Calculated properties

hafnium niobium titanium oxide HfNb$_{2}$TiO$_{8}$ in No. 6
functional: DFT-PBEsol
a-axis lattice constant: 6.488 Å
lattice constant b: 4.002 Å
c lattice constant: 8.397 Å

AsCu$_{3}$Se$_{4}$ in No. 215, Si substituting for As, 1 of 8 replaced
functional: DFT-r2SCAN
a-axis lattice constant: 5.545 Å
doped-site bond distance d$_{avg}$, averaged over the 4 nearest neighbours: 2.328 Å
atomic volume change ΔΩ/Ω$_{0}$: -0.583 %

Sn2Ge9Si in P3m1, In substituting for Ge (site 7 of 9), 1 in 36
functional: DFT-r2SCAN
a-axis lattice constant: 4.116 Å
c lattice constant: 20.21 Å
doped-site bond distance d$_{avg}$, averaged over the 4 nearest neighbours: 2.579 Å
atomic volume change ΔΩ/Ω$_{0}$: 0.501 %

Fe2Al in I41/amd
functional: DFT-r2SCAN
a-axis lattice constant: 3.636 Å
c lattice constant: 22.64 Å
mass per unit volume: 6.153 g/cm³
mean nearest-neighbour (NN) spacing: 2.572 Å
minimum nearest-neighbour distance: 2.571 Å

InAl7As7Sb in Cm
functional: DFT-r2SCAN
a-axis lattice constant: 13.54 Å
lattice constant b: 4.096 Å
c lattice constant: 14.21 Å

La3YSb4 in Cmmm
functional: DFT-r2SCAN
a-axis lattice constant: 9.155 Å
lattice constant b: 12.95 Å
c lattice constant: 4.583 Å
mass per unit volume: 6.069 g/cm³
mean nearest-neighbour (NN) spacing: 3.210 Å
average distance between Sb and its 6 nearest neighbours: 3.239 Å

MnAt2 in C2/m
functional: r²SCAN+rVV10
a-axis lattice constant: 7.342 Å
lattice constant b: 4.223 Å
c lattice constant: 7.012 Å

lanthanum niobium oxide La$_{3}$NbO$_{7}$ in No. 20, Hf substituting for Nb, 1 of 4 replaced
functional: DFT-r2SCAN
a-axis lattice constant: 7.751 Å
lattice constant b: 11.08 Å
c lattice constant: 7.850 Å
doped-site bond distance d$_{avg}$, averaged over the 6 nearest neighbours: 2.098 Å
atomic volume change ΔΩ/Ω$_{0}$: 0.318 %

Hg$_{3}$SeTe$_{2}$ in No. 119
functional: DFT-PBEsol
a-axis lattice constant: 4.537 Å
c lattice constant: 19.06 Å
mass per unit volume: 7.924 g/cm³
mean nearest-neighbour (NN) spacing: 2.751 Å
minimum nearest-neighbour distance: 2.696 Å

intermetallic Nb$_{7}$Mo in No. 123
functional: DFT-r2SCAN
a-axis lattice constant: 3.273 Å
c lattice constant: 13.19 Å

I$_{2}$O$_{8}$U in No. 14, P substituting for O (site 2 of 4), 1 of 32 replaced
functional: DFT-PBEsol
a-axis lattice constant: 4.143 Å
lattice constant b: 15.99 Å
c lattice constant: 5.821 Å
average nearest-neighbor distance at the doped site: 2.477 Å
atomic volume change ΔΩ/Ω$_{0}$: 1.370 %

intermetallic CaAg$_{2}$ in No. 74, Y substituting for Ca, 1 of 8 replaced
functional: DFT-r2SCAN
a-axis lattice constant: 4.635 Å
lattice constant b: 7.238 Å
c lattice constant: 8.184 Å
doped-site bond distance d$_{avg}$, averaged over the 16 nearest neighbours: 3.426 Å
atomic volume change ΔΩ/Ω$_{0}$: -0.745 %

BiPTe in No. 62
functional: DFT-PBEsol
a-axis lattice constant: 8.287 Å
lattice constant b: 3.904 Å
c lattice constant: 10.03 Å
mass per unit volume: 7.526 g/cm³
mean nearest-neighbour (NN) spacing: 2.714 Å
average distance between Te and its 4 nearest neighbours: 3.107 Å

lanthanum niobium oxide La$_{2}$NbO$_{5}$ in No. 87, F substituting for O (next to 4 La), 1 of 20 replaced
functional: DFT-PBEsol
a-axis lattice constant: 8.914 Å
c lattice constant: 6.116 Å
doped-site bond distance d$_{avg}$, averaged over the 4 nearest neighbours: 2.529 Å
atomic volume change ΔΩ/Ω$_{0}$: -0.140 %

intermetallic AgIn$_{4}$ in No. 87
functional: DFT-r2SCAN
a-axis lattice constant: 6.990 Å
c lattice constant: 4.900 Å
mass per unit volume: 7.869 g/cm³
mean nearest-neighbour (NN) spacing: 3.034 Å
minimum nearest-neighbour distance: 3.034 Å

rhombohedral Bi$_{2}$Se$_{3}$ in No. 166
functional: r²SCAN+rVV10
a-axis lattice constant: 4.144 Å
c lattice constant: 29.26 Å
observed: a = 4.14, c = 28.6 Å (Sb2Te3 type)

Ag$_{3}$NbS$_{2}$Se$_{2}$ in No. 35, Mo substituting for Nb, 1 of 4 replaced
functional: DFT-r2SCAN
a-axis lattice constant: 8.462 Å
lattice constant b: 8.878 Å
c lattice constant: 6.086 Å
doped-site bond distance d$_{avg}$, averaged over the 4 nearest neighbours: 2.374 Å
atomic volume change ΔΩ/Ω$_{0}$: 0.055 %

AgCu$_{2}$PS$_{4}$ in No. 31, Mn substituting for P, 1 of 4 replaced
functional: DFT-r2SCAN
a-axis lattice constant: 7.621 Å
lattice constant b: 6.301 Å
c lattice constant: 6.192 Å
doped-site bond distance d$_{avg}$, averaged over the 4 nearest neighbours: 2.175 Å
atomic volume change ΔΩ/Ω$_{0}$: 0.656 %

Al$_{4}$As$_{7}$Ga$_{4}$P in No. 146, Ge substituting for Al (site 2 of 2), 1 of 8 replaced
functional: DFT-r2SCAN
a-axis lattice constant: 9.848 Å
c lattice constant: 11.95 Å
doped-site bond distance d$_{avg}$, averaged over the 4 nearest neighbours: 2.553 Å
atomic volume change ΔΩ/Ω$_{0}$: 0.513 %

Cs4KLiFe2F12 in R-3m, Ti substituting for Fe, 1 in 4
functional: DFT-r2SCAN
a-axis lattice constant: 6.359 Å
c lattice constant: 30.88 Å
doped-site bond distance d$_{avg}$, averaged over the 6 nearest neighbours: 1.917 Å
atomic volume change ΔΩ/Ω$_{0}$: 0.730 %

AsC$_{2}$Hf$_{4}$Sb in No. 187, Nb substituting for Hf (site 1 of 2), 1 of 16 replaced
functional: DFT-r2SCAN
a-axis lattice constant: 3.411 Å
doped-site bond distance d$_{avg}$, averaged over the 3 nearest neighbours: 2.296 Å
atomic volume change ΔΩ/Ω$_{0}$: -0.529 %

intermetallic TiCuAl$_{4}$ in No. 139
functional: DFT-r2SCAN
a-axis lattice constant: 6.359 Å
c lattice constant: 5.476 Å

PbO2 in Pnma, Li substituting for Pb, 1 in 8
functional: DFT-r2SCAN
remark: doubtful
a-axis lattice constant: 8.157 Å

Pt2Cu3 in P42/m
functional: DFT-r2SCAN
a-axis lattice constant: 5.840 Å
c lattice constant: 3.840 Å
mass per unit volume: 14.73 g/cm³
mean nearest-neighbour (NN) spacing: 2.533 Å
minimum nearest-neighbour distance: 2.491 Å